Simulation summary

crystal, space group, case, method, result
Ag1 Ga1 Sc1, No. 157, "Sc(Ga)×, pure-element reservoirs, 27-atom supercell", DFT (PBEsol), ΔE_f 0.56 eV
ordered MgS₀.₂₅Te₀.₇₅, No. 31, "Au(Mg) (site 3 of 3), 1 of 16 replaced", HSE06 hybrid DFT, unit-cell parameter a 8.884 Å; b 7.713 Å; unit-cell parameter c 7.115 Å; average bond length at the dopant site (4 nearest neighbors) 2.701 Å; relative change in mean atomic volume -0.385 %